Calculated properties

rhombohedral aluminum carbide, carriers: electrons / PBEsol, with the gap widened to HSE06's / high-frequency dielectric constant with the band gap corrected to the HSE06 value 7.1 / static dielectric constant with the band gap corrected to the HSE06 value 15.8